## α-cristobalite SiO₂(101) with 4.9 Si-CH₃ per nm², etch step (*O)3Si(CH3) + HF(g) + NH3(g) → (*O)3SiF + CH4(g) + NH3(g) (HF replacing CH3, with NH3 as the proton's relay), periodic slab with a lateral area of 1.63 nm²
HSE06-D3(BJ)//r2SCAN+rVV10 results
remark: r2SCAN+rVV10 missed its lab check on barriers
activation barrier (from the adsorbed state): 1.71 eV
transition-state energy (relative to the separated reactants): 0.77 eV
reverse barrier (from the adsorbed products): 2.67 eV

## H-terminated Ge(100)-(2×1) with one H per dimer atom, reaction Ge-H* + SiCl4 → Ge-Cl* + SiHCl3 (ligand's swap with surface hydrogen), 1.28 nm² slab cell
HSE06-D3(BJ)//r2SCAN+rVV10 results
remark: not checked against measurements
activation barrier (from the adsorbed state): 1.43 eV
transition-state energy (relative to the separated reactants): 0.93 eV
reverse barrier (from the adsorbed products): 1.35 eV
overall barrier (largest rise from any state to a later one, desorption included): 1.43 eV

## otherwise H-covered AlN(0001), reaction GaCl3(g) + NH2* → NH(GaCl2)* + HCl(g) (exchange with a surface group; the two bonds swap partners) at a surface Al atom, H on three top atoms in four, a neighbouring Al bears H, 1.00 nm² cell
RPBE//r2SCAN+rVV10 results
remark: not checked against measurements; a higher saddle may lie on the way; a lower path may exist; no saddle was found; the surface rearranged as it relaxed
activation barrier (from the start of the path): 2.35 eV

## Br-terminated Si(100)-(2×1) (one Br per dimer atom), etch step (*Si)2(*SiBr)SiBr + MeOH(g) → (*Si)2(*SiBr)Si(OCH3) + HBr(g) (MeOH replacing Br), periodic slab with a lateral area of 1.18 nm²
r2SCAN+rVV10 results
remark: this method missed its lab check on barriers
activation barrier (from the adsorbed state): 0.89 eV
transition-state energy (relative to the separated reactants): 0.65 eV
reverse barrier (from the adsorbed products): 0.79 eV
overall barrier (largest rise from any state to a later one, desorption included): 0.89 eV

## β-Si₃N₄(0001) surface with 6.0 NH₂ groups and 6.0 NH groups per nm², etch step (*N)2(*NH)Si(SH) + HCl(g) → (*N)2(*NH)SiCl + H2S(g) (HCl replacing SH), periodic slab with a lateral area of 1.50 nm²
HSE06-D3(BJ)//r2SCAN+rVV10 with a ωB97M-V cluster correction results
remark: r2SCAN+rVV10 missed its lab check on barriers; a higher saddle may lie on the way; a lower path may exist; a proton is already shared or passed in the adsorbed state; the saddle may be that of another motion
activation barrier (from the adsorbed state): 2.32 eV

## amorphous Si₂N₂O with 1.7 × 10¹⁴ NH₂/cm², 3.4 × 10¹⁴ OH/cm² and 3.4 × 10¹⁴ NH/cm², etch step (*NH)2(*O)SiF + HF(g) + H2O(g) → (*NH)2SiF2 + *OH + H2O(g) (HF breaking the Si-O back bond, with H2O as the proton's relay), Si site with initial bond lengths Si–F 1.59 Å, Si–O 1.64 Å, Si–N 1.69 and 1.71 Å, 1.64 Å bond cleaved, 1.18 nm² cell
r2SCAN+rVV10 results
remark: this method missed its lab check on barriers; a lower path may exist; a proton is already shared or passed in the adsorbed state; its edge-sharing tetrahedra may be unusually reactive; one patch of a glass that a learned potential made; one site of one small amorphous model; the surface is metastable, as it has a lower form
activation barrier (from the adsorbed state): 2.26 eV